Computed values

Crystal & Space group & System & Method & Remark & Result \\
\hline
monoclinic Cr$_{3}$S$_{4}$ & C2/m, no. 12 & (001) face, 15.5 Å film & DFT-PBEsol & not the ground state & vacuum work function 5.0 eV \\
rhombohedral ordered In$_{0.5}$Al$_{0.5}$As$_{0.5}$Sb$_{0.5}$ & R3m, no. 160 & neutral As vacancy, 28-atom cell & DFT (r2SCAN) & - & mean outward displacement of first-shell atoms from the defect site 0.001 angstrom; maximum atomic displacement in the host lattice 1.617 angstrom \\
rhombohedral GaScO$_{3}$ & R3c, no. 161 & (11-20) face, 5.2 Å film & DFT (LDA) & - & ionization potential 6.8 eV \\
chalcopyrite MgSiN2 & I-42d & (110) surface, 8.2 Å film & HSE06@PBE & - & ionization potential 6.2 eV \\
tetragonal WAs & I4$_{1}$md, no. 109 & (110) face, 7.1 Å film & AM05 & - & vacuum work function 4.3 eV \\
tetragonal Al$_{3}$Ru$_{2}$ & I4/mmm, no. 139 & neutral Al vacancy (next to 9 Al and 5 Ru), 25-atom cell & DFT (r2SCAN) & - & average DOS within approximately ±0.4 eV of the Fermi level 0.419 states/eV per atom \\
orthorhombic ordered W$_{0.375}$Mo$_{0.625}$ & Pmmm, no. 47 & - & DFT (r2SCAN) & - & average DOS within approximately ±0.4 eV of the Fermi level 0.524 states/eV per atom \\
TiSnS4 & Imma & (110) surface, 12.5 Å film & DFT-PBE & doubtful: it includes the strain energy of another functional's geometry & specific surface energy 0.3 J m-2 \\
Ge3SSeTe & P3m1 & (11-20) surface, 7.9 Å film & DFT-PBE & doubtful: the cells may differ in a second way, such as a distortion that only some of them made, so their differences needn't come from the stated change & computed band-gap energy 0.7 eV \\
orthorhombic MoW$_{2}$NbSi$_{8}$ & Cmmm, no. 65 & (010) face, 7.9 Å film & DFT-PBEsol & - & vacuum work function 4.4 eV \\
tetragonal RuO$_{2}$ (ruthenia) & P4$_{2}$/mnm, no. 136 & (001) face, 7.7 Å film & DFT-PBE & - & average DOS within approximately ±0.2 eV of the Fermi level 0.516 states/eV per atom \\
NaBiS2 & Fdd2 & (010) surface, 5.8 Å film & DFT-PBEsol & - & specific surface energy 0.3 J m-2 \\